{"compound": "F-43m TmNiSb(110) on F-43m GaAs(110)", "method": "r²SCAN+rVV10", "ideal work of separation (W_sep) [J/m^2]": 1.39, "closest atomic contact across the interface [Å]": 2.39, "interface dipole barrier [eV]": -0.818}
{"compound": "cubic TaRuSb(110) on a cubic AlP(110) substrate", "method": "r²SCAN+rVV10", "ideal work of separation (W_sep) [J/m^2]": 1.72, "closest atomic contact across the interface [Å]": 2.40, "interface dipole barrier [eV]": -0.689}
{"compound": "orthorhombic Cr3C2(001) on an orthorhombic Si2N2O(110) substrate", "method": "r²SCAN+rVV10", "remark": "this method failed a lab check: work of separation", "ideal work of separation (W_sep) [J/m^2]": 2.72}
{"compound": "rhombohedral CaCN2(01-12) on a tetragonal HfSiO4(101) substrate", "method": "r²SCAN+rVV10", "ideal work of separation (W_sep) [J/m^2]": 1.56, "closest atomic contact across the interface [Å]": 2.14, "interface dipole barrier [eV]": -0.115}